Computed values

When HF2⁻-mediated Si–Ge bond scission in the SiGe model cluster Si(SiH3)2(OH)-GeH3 in water (microsolvated by 3 extra waters, 1 mol/L etchant, associative route) is calculated with PBE0-D3(BJ)/SMD//B3LYP-D4 (remark: this method missed its lab check; ωB97M-V's barriers for Ge and SiGe are far above those from measured etch rates), the Gibbs free energy barrier at 25 °C (largest rise from the reactants or any preceding minimum) is 54.9 kJ/mol and the log₁₀(k_TST/s⁻¹) per bond (25 °C, [etchant] = 1 M) is 3.2.